formula  space group  case  method  remark  calculated energy band gap [eV]  experiment
Bi2ZrO5 (bismuth zirconium oxide)  Cmc2_1, no. 36  -  hybrid DFT (HSE06)  -  3.75  -
Mo3Rh5 intermetallic  Amm2, no. 38  -  HISS+SOC  -  0.00  -
CsBaBr3 (cesium barium bromide)  I4/mcm, no. 140  -  hybrid DFT (HSE06)  -  5.39  -
Sc6YGaO12  R-3  -  TPSS  -  4.51  -
chalcopyrite silver gallium ditelluride  -  shear strain of +2.4% between the [100] and [001] directions  DFT (PBEsol)  -  0.25  unstrained AgGaTe2 (chalcopyrite, I-42d): band gap 1.35 eV
Rb2KInBr4  P2/m  +2% uniaxial strain along [001]  hybrid DFT (HSE06)  -  3.91  -
TaAl intermetallic  P2_13, no. 198  at the lattice parameters of TaSn  DFT (r2SCAN)  -  0.00  unstrained TaAl (phase not stated): band gap 0 eV (metallic, no gap)
AgSn2 intermetallic  P6_3/mmc, no. 194  at the lattice parameters of AgIn2  hybrid DFT (HSE06)  -  0.00  -
La4Pt4SbP3  Imm2, no. 44  -  r²SCAN+SOC  -  0.00  -
SiSn  Fmmm, no. 69  biaxially strained by +1.6% in the (010) plane  DFT (PBEsol)  -  0.00  -
Cs2VF4 (cesium vanadium fluoride)  I4/mmm, no. 139  -  DFT (PBEsol)  -  1.38  -
Ti6CN5  P-31m, no. 162  -  hybrid DFT (HSE06)  -  0.00  -
MgTi intermetallic  P-6m2, no. 187  -  optB88-vdW  -  0.00  -
SrPdCl6 (strontium palladium chloride)  R-3m, no. 166  -  SOGGA11-X  -  3.81  -
RaP2O6  P-31m, no. 162  at the lattice parameters of RaAs2O6  hybrid DFT (HSE06)  -  5.19  -
SrZrO2Se  P4mm, no. 99  -  DFT (r2SCAN)  -  2.74  -
Au3VTe4 (gold vanadium telluride)  P-43m, no. 215  -  hybrid DFT (HSE06)  -  0.97  -
Cu3In intermetallic  P6_3/mmc, no. 194  -  LAK  -  0.00  -
Rb3BAs2  C2/c, no. 15  at 1.5 GPa  hybrid DFT (HSE06)  -  2.23  -
Mg2Pb3S4Se  R3m, no. 160  -  DFT (PBEsol)  -  0.98  -
CsLiMgS2 (cesium lithium magnesium sulfide)  C2/m, no. 12  -  GW (G0W0@HSE06)  -  5.21  -
Na (elemental sodium)  Im-3m, no. 229  biaxially strained by -2.25% in the (111) plane  DFT (PBEsol)  -  0.00  unstrained Na (bcc, Im-3m): band gap 0 eV (a metal, no gap)
YMn2Ga2  I4/mmm  -  DFT (PBEsol)  not the ground state  0.00  -
Nb2PtAu intermetallic  Cmmm, no. 65  -  DFT (r2SCAN)  -  0.00  -
SiTe2 (silicon ditelluride)  I-42d, no. 122  -  DFT (r2SCAN)  -  1.36  -
CuCNO  P6_3mc, no. 186  -  hybrid DFT (HSE06)  -  3.31  -
InAl3N4  Amm2  -  hybrid DFT (HSE06)  -  3.18  -
Au3LiZn2 intermetallic  P4/mmm, no. 123  -  hybrid DFT (HSE06)  -  0.00  -
Hf2ZrRh intermetallic  P4/mmm, no. 123  -  hybrid DFT (HSE06)  -  0.00  -
InGa3Te3S  P3m1  -2% biaxial strain in the (0001) plane  MN15  -  2.59  -
monoclinic hafnium molybdate  C2/c, no. 15  biaxially strained by +2% in the (001) plane  hybrid DFT (HSE06)  -  4.32  -
La2PAs  R-3m, no. 166  -  hybrid DFT (HSE06)  -  0.00  -